Simulation summary

When the reaction Mo(C6H6)(CO)3* + O* → Mo(cyclo[CCHCHCHCHCH])(CO)3* + OH* on Mo(110) precovered with 9.1 O per nm² (1.75 nm² cell) is calculated with rev-vdW-DF2 (remark: this method missed its lab check on clean surfaces' barriers; the barrier may be far too high, as the path may not begin at the reactant's lowest pose; the clean surface's cell may differ in width; it binds differently on the clean surface), the energy of the transition state less that on the clean surface, both relative to the gas is 1.78 eV.
We ran RPBE//rev-vdW-DF2 on the reaction Rh(EtCp)(chd)* → Rh(cyclo[C(CHCH3)CHCHCHCH])(chd)* + H* on Rh(211) precovered with 11.2 H per nm² (1.78 nm² cell, chd: 1,3-cyclohexadiene) (remark: it binds differently on the clean surface) and found that its energy of the transition state less that on the clean surface, both relative to the gas is 0.67 eV.